First-principles data

* sodium-doped CuI with a dopant concentration of 10^15.1 cm⁻³, grown at 200 °C and anion share 1: VASP (PBEsol with hybrid band edges) base-10 logarithm of the hole concentration per cm³ 19.03, log₁₀ solid solubility (cm⁻³) 15.68, supersaturation Δμ -0.0549 eV
* RbNdTi2O6 (P4/mmm, #123): r2SCAN, with faces that a learned potential relaxed and DFT didn't E_f (5 nm NP, from slabs relaxed by MLIP, not DFT) -3.169 eV per atom
* Ba3Si4 (Immm, #71), (010) slab: GGA-PBE specific surface energy 0.27 J m-2
* AcPtInSn2 (P4mm): r²SCAN net spin moment 0.00 μB per atom